Relaxed structures from a DFT study of P on N's site at the threading edge (a-type) dislocation in GaN (P63mc)

They can include metastable forms and reference structures, such as a clean host or a free molecule. Learned potentials proposed many of the starting structures, and made any amorphous part.

The defect in the dipole's cell (Ga340N339P), relaxed in r2SCAN:
680
Lattice="27.1075 0 -0.0001 1.6682 27.6389 -0.0003 0 0 10.3674" pbc="T T T"
Ga 19.424 0.198 0.002
Ga 22.784 0.192 0.002
Ga 16.029 0.364 0.003
Ga 26.198 0.354 0.002
Ga 2.502 0.535 0.002
Ga 12.642 0.549 0.001
Ga 5.9 0.696 0.001
Ga 9.26 0.706 0.001
Ga 4.127 3.282 -0.001
Ga 7.587 3.469 0
Ga 4.57 17.338 -0.001
Ga 24.048 19.471 0.007
Ga 18.474 19.813 0.002
Ga 26.982 19.868 0.003
Ga 2.942 20.049 0.002
Ga 15.436 19.992 0
Ga 12.339 20.119 0
Ga 6.065 20.153 0
Ga 9.207 20.176 0
Ga 24.889 22.53 0.046
Ga 17.351 22.649 0.003
Ga 7.603 22.911 -0.001
Ga 10.845 22.9 -0.001
Ga 22.754 25.052 0.012
Ga 19.277 25.25 0.012
Ga 26.263 25.266 0.004
Ga 2.558 25.44 0.002
Ga 15.896 25.425 0.001
Ga 5.919 25.585 0
Ga 9.239 25.637 0
Ga 12.551 25.58 0
Ga 21.367 19.395 0.087
Ga 20.564 22.508 0.097
N 21.16 8.382 1.946
N 24.297 8.4 1.946
N 18.034 8.455 1.946
N 27.411 8.516 1.945
N 14.947 8.61 1.944
N 3.341 8.737 1.938
N 11.936 8.827 1.932
N 6.169 9.147 1.892
N 9.123 9.209 1.883
N 19.649 11.201 1.937
N 22.713 11.157 1.936
N 25.769 11.24 1.937
N 16.622 11.362 1.939
N 1.664 11.458 1.936
N 13.631 11.572 1.936
N 4.595 11.777 1.923
N 10.697 11.846 1.92
N 7.638 11.932 1.917
N 21.194 13.932 1.926
N 24.229 13.952 1.927
N 18.195 14.108 1.932
N 27.212 14.179 1.932
N 15.215 14.331 1.937
N 3.067 14.463 1.934
N 12.236 14.547 1.933
N 6.104 14.634 1.931
N 9.187 14.659 1.931
N 22.721 16.629 1.906
N 19.749 16.827 1.92
N 25.673 16.876 1.919
N 16.79 17.09 1.937
N 1.525 17.175 1.938
N 13.789 17.279 1.939
N 4.562 17.351 1.939
N 7.646 17.423 1.939
N 10.736 17.397 1.939
N 21.344 19.542 1.929
N 24.111 19.526 1.911
N 18.439 19.832 1.933
N 27.01 19.879 1.937
N 15.417 20.004 1.941
N 2.954 20.058 1.943
N 12.332 20.125 1.945
N 6.068 20.156 1.945
N 9.205 20.178 1.945
N 28.2 22.679 1.948
N 19.43 0.169 1.971
N 22.783 0.157 1.971
N 16.027 0.339 1.967
N 26.193 0.312 1.966
N 2.498 0.5 1.965
N 12.64 0.522 1.966
N 5.898 0.674 1.969
N 9.257 0.687 1.97
N 17.804 2.938 1.963
N 21.12 2.879 1.962
N 24.439 2.913 1.963
N 0.707 3.051 1.963
N 14.44 3.095 1.963
N 4.125 3.248 1.967
N 11.038 3.292 1.967
N 7.585 3.46 1.981
N 19.511 5.634 1.956
N 22.764 5.615 1.956
N 16.245 5.731 1.958
N 26.038 5.678 1.958
N 2.257 5.832 1.962
N 12.93 5.904 1.961
N 5.672 6.105 1.973
N 9.519 6.178 1.971
N 20.543 22.477 1.96
N 24.91 22.459 1.987
N 17.32 22.637 1.956
N 4.356 22.826 1.953
N 14.074 22.801 1.954
N 7.603 22.9 1.954
N 10.839 22.892 1.954
N 22.768 25.004 1.985
N 19.27 25.234 1.974
N 26.253 25.209 1.97
N 2.557 25.408 1.963
N 15.89 25.403 1.963
N 5.917 25.563 1.962
N 9.236 25.62 1.962
N 12.548 25.562 1.962
Ga 19.452 2.023 2.592
Ga 22.78 2.014 2.592
Ga 16.086 2.174 2.593
Ga 26.155 2.15 2.594
Ga 2.454 2.336 2.596
Ga 12.7 2.362 2.595
Ga 5.886 2.529 2.599
Ga 9.286 2.545 2.598
Ga 21.132 4.723 2.591
Ga 17.856 4.782 2.59
Ga 24.412 4.756 2.591
Ga 0.628 4.885 2.592
Ga 14.544 4.93 2.59
Ga 4.018 5.08 2.598
Ga 11.161 5.13 2.595
Ga 7.572 5.321 2.635
Ga 19.574 7.475 2.591
Ga 22.734 7.455 2.591
Ga 25.893 7.515 2.592
Ga 16.436 7.569 2.591
Ga 1.91 7.654 2.594
Ga 13.345 7.724 2.591
Ga 4.94 7.868 2.595
Ga 10.35 7.932 2.59
Ga 21.169 10.215 2.59
Ga 24.265 10.232 2.59
Ga 18.089 10.292 2.59
Ga 27.336 10.351 2.591
Ga 15.056 10.452 2.589
Ga 3.237 10.575 2.588
Ga 12.067 10.664 2.585
Ga 6.155 10.943 2.588
Ga 9.151 10.991 2.585
Ga 19.649 13.026 2.586
Ga 22.715 12.978 2.586
Ga 25.779 13.064 2.588
Ga 16.641 13.201 2.586
Ga 1.669 13.294 2.587
Ga 13.658 13.414 2.586
Ga 4.63 13.589 2.589
Ga 7.652 13.729 2.588
Ga 10.685 13.653 2.588
Ga 21.183 15.742 2.577
Ga 24.254 15.759 2.582
Ga 18.199 15.943 2.578
Ga 27.236 16.006 2.586
Ga 15.232 16.175 2.586
Ga 3.093 16.289 2.59
Ga 12.233 16.372 2.589
Ga 6.122 16.45 2.591
Ga 9.187 16.475 2.59
Ga 22.68 18.42 2.552
Ga 19.825 18.674 2.558
Ga 25.665 18.681 2.587
Ga 16.878 18.936 2.585
Ga 1.486 19.007 2.592
Ga 13.843 19.113 2.588
Ga 4.539 19.178 2.591
Ga 7.644 19.249 2.59
Ga 10.757 19.225 2.59
Ga 18.933 21.636 2.554
Ga 26.673 21.679 2.6
Ga 15.655 21.83 2.578
Ga 2.773 21.88 2.588
Ga 6.001 21.985 2.588
Ga 9.22 22.009 2.588
Ga 12.434 21.956 2.586
Ga 20.932 24.209 2.585
Ga 24.572 24.292 2.607
Ga 17.533 24.461 2.58
Ga 28.017 24.501 2.592
Ga 14.182 24.634 2.587
Ga 4.276 24.656 2.59
Ga 7.59 24.736 2.59
Ga 10.879 24.728 2.589
Ga 22.764 26.892 2.592
Ga 19.353 27.057 2.59
Ga 26.191 27.051 2.594
Ga 2.502 27.241 2.593
Ga 15.962 27.238 2.591
Ga 5.899 27.404 2.593
Ga 12.586 27.406 2.592
Ga 9.248 27.466 2.593
Ga 7.664 8.441 2.716
Ga 23.641 21.188 2.697
N 21.133 4.737 4.549
N 17.859 4.797 4.549
N 24.412 4.774 4.549
N 14.552 4.948 4.55
N 19.578 7.474 4.538
N 22.734 7.456 4.538
N 25.887 7.516 4.537
N 1.895 7.647 4.532
N 16.446 7.563 4.536
N 13.369 7.71 4.53
N 4.912 7.845 4.524
N 10.39 7.902 4.518
N 7.673 8.149 4.511
N 21.169 10.206 4.531
N 24.269 10.224 4.532
N 18.084 10.277 4.531
N 27.345 10.336 4.531
N 15.051 10.431 4.531
N 3.25 10.555 4.528
N 12.061 10.644 4.525
N 6.174 10.897 4.506
N 9.14 10.95 4.501
N 19.64 13.008 4.523
N 22.72 12.965 4.523
N 25.796 13.048 4.524
N 16.626 13.177 4.527
N 1.69 13.273 4.527
N 13.644 13.391 4.528
N 4.65 13.564 4.521
N 10.672 13.63 4.52
N 7.656 13.707 4.516
N 21.179 15.717 4.508
N 24.276 15.738 4.51
N 18.178 15.91 4.518
N 27.253 15.987 4.524
N 15.219 16.151 4.53
N 3.108 16.269 4.529
N 6.129 16.435 4.528
N 12.222 16.353 4.529
N 9.183 16.461 4.528
N 22.733 18.372 4.463
N 19.777 18.608 4.493
N 25.661 18.67 4.508
N 16.875 18.912 4.531
N 1.484 18.991 4.534
N 13.84 19.097 4.536
N 4.538 19.169 4.536
N 7.643 19.242 4.536
N 10.754 19.216 4.536
N 18.895 21.616 4.534
N 15.655 21.826 4.545
N 2.764 21.885 4.549
N 5.998 21.991 4.546
N 9.219 22.014 4.545
N 12.435 21.958 4.546
N 19.451 2.046 4.557
N 22.784 2.037 4.557
N 16.088 2.201 4.555
N 26.157 2.181 4.555
N 2.455 2.37 4.558
N 12.7 2.391 4.559
N 5.887 2.553 4.567
N 9.284 2.566 4.567
N 0.624 4.908 4.55
N 4.015 5.108 4.56
N 11.167 5.153 4.559
N 7.579 5.331 4.592
N 23.498 21.262 4.557
N 26.643 21.685 4.553
N 20.962 24.279 4.558
N 24.577 24.309 4.569
N 17.534 24.486 4.556
N 28.013 24.522 4.558
N 4.274 24.677 4.554
N 10.879 24.743 4.552
N 14.182 24.652 4.553
N 7.59 24.752 4.552
N 22.769 26.917 4.568
N 19.359 27.091 4.559
N 26.194 27.082 4.56
N 2.503 27.274 4.556
N 15.962 27.268 4.557
N 5.9 27.431 4.558
N 12.584 27.429 4.558
N 9.248 27.487 4.558
Ga 24.082 19.525 5.137
Ga 19.428 0.197 5.187
Ga 22.784 0.187 5.185
Ga 26.195 0.348 5.186
Ga 16.027 0.366 5.188
Ga 2.501 0.535 5.186
Ga 12.641 0.55 5.185
Ga 5.9 0.697 5.185
Ga 9.26 0.706 5.184
Ga 21.12 2.899 5.182
Ga 24.441 2.938 5.182
Ga 17.803 2.96 5.182
Ga 0.708 3.083 5.183
Ga 14.442 3.12 5.182
Ga 4.126 3.282 5.183
Ga 11.04 3.323 5.181
Ga 7.587 3.469 5.184
Ga 19.512 5.643 5.179
Ga 22.763 5.626 5.18
Ga 16.25 5.739 5.176
Ga 26.034 5.691 5.178
Ga 2.252 5.846 5.175
Ga 12.939 5.912 5.171
Ga 5.676 6.128 5.171
Ga 9.515 6.21 5.166
Ga 18.035 8.447 5.18
Ga 21.16 8.378 5.181
Ga 24.296 8.396 5.181
Ga 27.409 8.506 5.182
Ga 14.953 8.593 5.18
Ga 3.337 8.717 5.182
Ga 11.948 8.804 5.177
Ga 6.207 9.091 5.162
Ga 9.101 9.154 5.156
Ga 22.714 11.146 5.181
Ga 19.643 11.187 5.18
Ga 25.779 11.226 5.182
Ga 16.613 11.341 5.18
Ga 1.678 11.437 5.18
Ga 13.624 11.549 5.177
Ga 4.62 11.747 5.175
Ga 10.682 11.817 5.174
Ga 7.644 11.908 5.173
Ga 21.188 13.914 5.178
Ga 24.239 13.934 5.18
Ga 18.181 14.083 5.179
Ga 27.231 14.157 5.179
Ga 15.202 14.307 5.178
Ga 3.09 14.439 5.179
Ga 12.223 14.525 5.179
Ga 6.116 14.617 5.179
Ga 9.184 14.643 5.179
Ga 22.725 16.602 5.169
Ga 19.731 16.781 5.178
Ga 25.685 16.858 5.181
Ga 16.781 17.067 5.178
Ga 1.54 17.152 5.181
Ga 4.572 17.337 5.183
Ga 13.781 17.26 5.182
Ga 7.65 17.413 5.182
Ga 10.733 17.384 5.183
Ga 18.458 19.803 5.189
Ga 26.998 19.86 5.185
Ga 2.95 20.049 5.186
Ga 15.427 19.99 5.185
Ga 12.336 20.119 5.184
Ga 6.068 20.153 5.184
Ga 9.207 20.176 5.184
Ga 24.878 22.462 5.153
Ga 17.319 22.65 5.189
Ga 28.192 22.69 5.188
Ga 4.354 22.839 5.184
Ga 14.081 22.81 5.183
Ga 7.605 22.911 5.183
Ga 10.844 22.901 5.183
Ga 22.766 25.042 5.2
Ga 26.252 25.245 5.191
Ga 19.265 25.266 5.197
Ga 2.558 25.44 5.186
Ga 15.893 25.427 5.185
Ga 5.92 25.586 5.184
Ga 9.239 25.638 5.184
Ga 12.55 25.581 5.183
Ga 21.326 19.26 5.285
Ga 20.407 22.584 5.281
N 26.19 0.308 7.149
N 2.497 0.498 7.149
N 12.641 0.521 7.149
N 17.804 2.938 7.147
N 21.12 2.878 7.146
N 24.439 2.912 7.146
N 0.707 3.05 7.146
N 14.441 3.094 7.146
N 19.511 5.634 7.14
N 22.764 5.615 7.139
N 16.245 5.731 7.141
N 26.038 5.678 7.141
N 2.257 5.832 7.145
N 12.931 5.904 7.144
N 21.16 8.382 7.13
N 24.297 8.4 7.129
N 18.034 8.456 7.129
N 27.411 8.517 7.128
N 14.947 8.611 7.128
N 3.341 8.738 7.122
N 11.936 8.827 7.116
N 6.169 9.147 7.076
N 9.123 9.209 7.067
N 19.649 11.202 7.121
N 22.713 11.158 7.12
N 25.769 11.242 7.121
N 16.623 11.364 7.123
N 1.664 11.459 7.121
N 13.632 11.572 7.12
N 4.595 11.777 7.107
N 10.697 11.846 7.103
N 7.638 11.933 7.1
N 21.193 13.934 7.108
N 24.228 13.954 7.109
N 18.199 14.116 7.118
N 27.21 14.182 7.118
N 15.217 14.332 7.12
N 3.066 14.464 7.117
N 12.237 14.547 7.117
N 6.104 14.634 7.115
N 9.187 14.659 7.115
N 22.718 16.631 7.083
N 19.759 16.846 7.109
N 25.669 16.884 7.113
N 16.793 17.091 7.119
N 1.523 17.177 7.121
N 13.791 17.279 7.123
N 4.561 17.352 7.123
N 7.646 17.423 7.123
N 10.737 17.397 7.123
N 24.099 19.521 7.054
N 21.376 19.572 7.087
N 18.451 19.834 7.118
N 27.002 19.881 7.123
N 15.423 20.004 7.126
N 2.95 20.057 7.127
N 12.334 20.125 7.129
N 6.066 20.156 7.129
N 9.205 20.178 7.13
N 24.844 22.435 7.113
N 20.562 22.474 7.11
N 17.329 22.635 7.141
N 28.173 22.67 7.146
N 4.347 22.823 7.139
N 14.077 22.8 7.138
N 7.601 22.899 7.139
N 10.84 22.891 7.138
N 2.553 25.404 7.146
N 15.891 25.402 7.146
N 5.916 25.561 7.146
N 9.236 25.619 7.146
N 12.548 25.562 7.146
N 19.43 0.167 7.155
N 22.781 0.156 7.154
N 16.029 0.336 7.15
N 5.897 0.674 7.153
N 9.257 0.686 7.154
N 4.124 3.247 7.151
N 11.038 3.291 7.151
N 7.585 3.459 7.165
N 5.672 6.105 7.157
N 9.519 6.178 7.155
N 22.765 25.003 7.172
N 19.274 25.228 7.156
N 26.244 25.198 7.155
Ga 23.371 21.205 7.55
Ga 22.707 18.413 7.746
Ga 19.452 2.023 7.776
Ga 22.78 2.013 7.776
Ga 26.154 2.148 7.777
Ga 16.087 2.172 7.777
Ga 2.453 2.335 7.779
Ga 12.7 2.361 7.778
Ga 5.885 2.529 7.782
Ga 9.286 2.545 7.781
Ga 21.132 4.722 7.775
Ga 17.856 4.782 7.774
Ga 24.412 4.755 7.775
Ga 0.627 4.884 7.776
Ga 14.544 4.929 7.774
Ga 4.018 5.08 7.782
Ga 11.161 5.13 7.778
Ga 7.572 5.321 7.818
Ga 19.574 7.475 7.775
Ga 22.734 7.455 7.775
Ga 25.893 7.515 7.776
Ga 16.436 7.57 7.775
Ga 1.91 7.654 7.778
Ga 13.346 7.724 7.775
Ga 4.94 7.869 7.779
Ga 10.35 7.932 7.774
Ga 21.169 10.215 7.773
Ga 24.264 10.233 7.774
Ga 18.089 10.293 7.774
Ga 27.336 10.351 7.775
Ga 15.057 10.454 7.773
Ga 3.237 10.575 7.772
Ga 12.067 10.665 7.769
Ga 6.155 10.943 7.771
Ga 9.151 10.991 7.768
Ga 19.65 13.027 7.77
Ga 22.715 12.979 7.769
Ga 25.778 13.065 7.771
Ga 16.644 13.205 7.771
Ga 1.668 13.296 7.771
Ga 13.66 13.415 7.769
Ga 4.63 13.59 7.773
Ga 7.652 13.729 7.772
Ga 10.686 13.653 7.772
Ga 21.184 15.742 7.762
Ga 24.252 15.759 7.766
Ga 18.206 15.953 7.767
Ga 27.233 16.011 7.768
Ga 15.235 16.176 7.77
Ga 3.091 16.291 7.773
Ga 12.234 16.372 7.773
Ga 6.122 16.451 7.774
Ga 9.187 16.476 7.774
Ga 19.842 18.696 7.759
Ga 25.641 18.704 7.76
Ga 16.884 18.936 7.771
Ga 1.478 19.01 7.775
Ga 13.846 19.113 7.773
Ga 4.535 19.179 7.774
Ga 7.643 19.249 7.774
Ga 10.758 19.225 7.774
Ga 18.937 21.633 7.758
Ga 26.598 21.678 7.758
Ga 15.658 21.829 7.768
Ga 2.756 21.877 7.77
Ga 5.996 21.984 7.772
Ga 9.219 22.009 7.772
Ga 12.435 21.955 7.771
Ga 20.942 24.217 7.781
Ga 24.564 24.259 7.775
Ga 17.532 24.462 7.77
Ga 28.01 24.496 7.773
Ga 14.182 24.634 7.772
Ga 4.273 24.655 7.774
Ga 7.589 24.735 7.774
Ga 10.879 24.728 7.773
Ga 22.766 26.892 7.777
Ga 26.187 27.044 7.775
Ga 19.355 27.054 7.78
Ga 2.499 27.238 7.776
Ga 15.962 27.237 7.776
Ga 5.898 27.403 7.776
Ga 12.586 27.405 7.776
Ga 9.247 27.465 7.776
Ga 7.664 8.442 7.9
N 19.451 2.048 9.741
N 22.784 2.041 9.74
N 16.087 2.201 9.739
N 26.158 2.186 9.738
N 2.455 2.37 9.742
N 12.7 2.39 9.742
N 21.133 4.738 9.732
N 17.858 4.797 9.733
N 24.412 4.775 9.732
N 0.625 4.91 9.734
N 14.552 4.948 9.733
N 4.016 5.108 9.743
N 11.167 5.153 9.742
N 19.577 7.474 9.722
N 22.734 7.457 9.722
N 25.888 7.516 9.72
N 1.896 7.647 9.716
N 16.446 7.563 9.719
N 13.369 7.71 9.713
N 4.912 7.846 9.707
N 10.39 7.903 9.701
N 7.673 8.15 9.695
N 21.168 10.205 9.715
N 24.27 10.224 9.715
N 18.083 10.277 9.715
N 27.346 10.336 9.714
N 15.052 10.433 9.714
N 3.25 10.557 9.711
N 12.062 10.644 9.708
N 6.173 10.898 9.69
N 9.14 10.951 9.684
N 19.637 13.004 9.707
N 22.719 12.962 9.707
N 25.798 13.045 9.708
N 16.629 13.181 9.711
N 1.688 13.276 9.711
N 13.645 13.392 9.712
N 4.649 13.565 9.705
N 10.673 13.63 9.703
N 7.655 13.708 9.7
N 21.172 15.705 9.69
N 24.275 15.727 9.693
N 18.191 15.924 9.704
N 27.248 15.996 9.707
N 15.224 16.153 9.714
N 3.104 16.273 9.712
N 6.128 16.436 9.711
N 12.223 16.353 9.713
N 9.183 16.461 9.711
N 22.723 18.326 9.656
N 19.818 18.639 9.683
N 25.631 18.696 9.693
N 16.887 18.914 9.715
N 1.467 18.998 9.718
N 13.845 19.099 9.72
N 4.532 19.17 9.72
N 7.641 19.243 9.72
N 10.755 19.216 9.72
P 22.806 21.471 9.749
N 18.926 21.628 9.727
N 26.572 21.694 9.734
N 15.666 21.829 9.731
N 2.746 21.884 9.731
N 5.992 21.99 9.73
N 9.219 22.014 9.729
N 12.438 21.958 9.73
N 20.948 24.299 9.748
N 17.535 24.489 9.739
N 28.011 24.525 9.74
N 4.272 24.676 9.737
N 10.879 24.743 9.736
N 14.183 24.652 9.737
N 7.589 24.752 9.736
N 19.357 27.09 9.745
N 26.197 27.096 9.741
N 2.503 27.274 9.74
N 15.961 27.267 9.741
N 5.9 27.43 9.742
N 12.584 27.429 9.742
N 9.248 27.486 9.742
N 5.887 2.553 9.751
N 9.284 2.566 9.751
N 7.579 5.331 9.776
N 24.594 24.333 9.752
N 22.771 26.925 9.751
Ga 6.207 9.091 10.346
Ga 9.101 9.154 10.34
Ga 21.119 2.9 10.366
Ga 24.441 2.94 10.366
Ga 17.802 2.961 10.365
Ga 0.709 3.085 10.366
Ga 14.442 3.12 10.365
Ga 11.04 3.323 10.364
Ga 19.512 5.643 10.363
Ga 22.763 5.626 10.363
Ga 16.25 5.739 10.36
Ga 26.035 5.692 10.362
Ga 2.252 5.847 10.359
Ga 12.939 5.912 10.354
Ga 5.676 6.128 10.354
Ga 9.515 6.21 10.35
Ga 18.034 8.446 10.364
Ga 21.159 8.377 10.364
Ga 24.296 8.396 10.365
Ga 27.41 8.506 10.366
Ga 14.953 8.594 10.363
Ga 3.338 8.718 10.365
Ga 11.948 8.804 10.361
Ga 22.714 11.144 10.364
Ga 19.642 11.185 10.364
Ga 25.779 11.224 10.365
Ga 16.614 11.344 10.362
Ga 1.677 11.439 10.363
Ga 13.625 11.55 10.361
Ga 4.62 11.748 10.359
Ga 10.682 11.818 10.357
Ga 7.644 11.908 10.357
Ga 21.184 13.909 10.363
Ga 24.24 13.928 10.364
Ga 18.185 14.092 10.36
Ga 27.229 14.161 10.362
Ga 15.204 14.309 10.362
Ga 3.089 14.441 10.363
Ga 12.224 14.525 10.363
Ga 6.116 14.617 10.363
Ga 9.184 14.643 10.362
Ga 22.716 16.58 10.359
Ga 19.75 16.81 10.358
Ga 25.675 16.857 10.356
Ga 16.787 17.07 10.363
Ga 1.536 17.156 10.366
Ga 13.785 17.26 10.365
Ga 7.649 17.413 10.366
Ga 10.734 17.385 10.366
Ga 28.174 22.693 10.361
Ga 4.346 22.838 10.366
Ga 14.089 22.809 10.366
